We ran PBE on Li3Au [Fm-3m] and found that its lowest optical phonon at the zone centre (negative if imaginary) is 162.9 cm⁻¹. We ran PBEsol on TaRuN [P4/nmm] and found that its bulk modulus is 321 GPa. We ran PET-OMat-S+D3(BJ) (machine-learned potential) on InAlN2 [P3m1] and found that its volume is 13.0 Å³/atom. When an ultrathin sheet of Al2SeS (on the lattice of Ga2SeS) is calculated with HSE06, the ionization potential is 6.53 eV.